SiC [P63mc], double Shockley stacking fault (6,2) on (0001), 4H polytype, Zhdanov numbers counted towards the Si face, under 3% tensile strain along the plane's normal, counting the work against that constant stress by DFT (r2SCAN) => expansion normal to the fault plane -0.015 Å, electron potential energy discontinuity at the fault, positive if higher on the cation-face side -0.188 eV
AlN (aluminium nitride) [F-43m], (111) extrinsic stacking fault by DFT (r2SCAN) => expansion normal to the fault plane -0.044 Å, electron potential energy discontinuity at the fault, positive if higher on the cation-face side 0.498 eV
Pt (platinum) [Fm-3m], CTB on (111), ε_⊥ = −3% (tension positive), energies as enthalpies at the resulting constant normal stress by DFT (r2SCAN) (remark: rough) => expansion normal to the fault plane 0.03 Å
the I2 stacking fault on (0001) in a random wurtzite Ga0.917B0.083N alloy, without segregation by DFT (r2SCAN) (remark: one plane may not have kept its fault) => dilation normal to the fault plane 0.016 Å
BeO (beryllium monoxide) [P63mc], (0001) I1 intrinsic stacking fault by DFT (r2SCAN) => expansion normal to the fault plane 0.005 Å, electron potential energy discontinuity at the fault, positive if higher on the cation-face side -0.133 eV
CdS (cadmium monosulfide) [P63mc], (0001) I1 intrinsic stacking fault, ε_xx = ε_yy = +2%, with x and y in the plane by DFT (r2SCAN) => expansion normal to the fault plane 0.013 Å, electron potential energy discontinuity at the fault, positive if higher on the cation-face side -0.064 eV
CdTe (cadmium(II) telluride) [F-43m], laterally shifted antiphase boundary on (110), with an in-plane translation away from the ideal structure by DFT (r2SCAN) => expansion normal to the fault plane 0.322 Å
Be [P63/mmc], I2 stacking fault on (0001) by DFT (r2SCAN) (remark: rough) => expansion normal to the fault plane 0.06 Å
Ru (elemental ruthenium) [Fm-3m], CTB on (111), ε_zz = +3% (z ∥ plane normal), enthalpy at the corresponding fixed σ_zz by DFT (r2SCAN) (remark: rough) => expansion normal to the fault plane -0.04 Å
GaAs (gallium monoarsenide) [F-43m], (110) antiphase boundary, after in-plane rigid-body translation from the ideal structure, free electron concentration 2×10²⁰ cm⁻³ by DFT (r2SCAN) => expansion normal to the fault plane 0.056 Å
half-displacement state of (0001)-plane slip along 1/3[1-100] in random hcp Ti0.5Zr0.5, solute atoms not allowed to segregate by DFT (r2SCAN) (remark: rough) => dilation normal to the fault plane 0.06 Å
Al (aluminium) [Fm-3m], intrinsic stacking fault (ISF) on (111), ε_⊥ = −3% (tension positive), energies as enthalpies at the resulting constant normal stress by DFT (r2SCAN) (remark: rough) => expansion normal to the fault plane 0.04 Å
ZnO (zinc monoxide) [P63mc], deformation-type intrinsic stacking fault (I2) on (0001), in a short simulation cell by DFT (r2SCAN) => expansion normal to the fault plane 0.025 Å
InAs [F-43m], inclusion of four hexagonally stacked layers on (111), both faces together by DFT (r2SCAN) => expansion normal to the fault plane 0.036 Å, electron potential energy discontinuity at the fault, positive if higher on the cation-face side 0.047 eV
intrinsic SF on (111) in random-alloy ZB Ga0.25Al0.75Sb, solute atoms not allowed to segregate by DFT (r2SCAN) => dilation normal to the fault plane 0.033 Å
Nb [Im-3m], coherent twin boundary on (112), after sliding sideways from the ideal structure, under 3% compressive strain along the plane's normal, counting the work against that constant stress by DFT (r2SCAN) (remark: rough) => expansion normal to the fault plane 0.04 Å